Crystal; System; Theory; Remark; Initial-state Bader charge of In (no core hole) [e]; Bader charge on core-ionised In, counting the hole's positive charge [e]
hydroxylated bixbyite In2O3(111) surface with 3.4 bridging OH groups per nm²; "surface In atom (bonded to 5 O; 1.5 Å below the adsorbate-free surface's top heavy atom) beside the adsorbed product of the step O-H* + InMe3 → O-InMe2* + CH4, at a coverage of 0.56/nm²"; r2SCAN on r2SCAN+rVV10 geometries; the product may have lower forms; 1.88; 2.28